First-principles data

According to HSE06, Al6 Ni1 Zn2 (No. 189) (remark: without LO-TO splitting) has a highest Γ-point phonon frequency of 323 1/cm.
At the revTPSS level, BaMnGa2Ge (P4/mmm) (-1.2% biaxial strain in the (100) plane) shows a DOS within ~0.2 eV of EF of 0.398 states/eV per atom.
According to PBEsol, Ca4 Ga6 O13 (No. 217) has a mean atomic volume of 15.7 A^3/atom.
At the r²SCAN+D3(BJ) level, As1 F6 O2 Pt1 (No. 65) shows an E_f of -1.15 eV per atom.
According to r2SCAN, Al2 Bi1 P1 (No. 26) (remark: without LO-TO splitting) has a highest Γ-point phonon frequency of 418 1/cm.
At the MACE-MPA-0 (machine-learned potential) level, Cd1 Sc2 Zr2 (No. 139) shows a mean atomic volume of 23.0 A^3/atom.
At the LAK level, As1 Hf1 (No. 160) shows a theoretical energy gap of 0.00 eV.
According to LDA, Br5 Cl1 Cs2 Li4 (No. 121) has an average electron effective mass of 0.35 mₑ.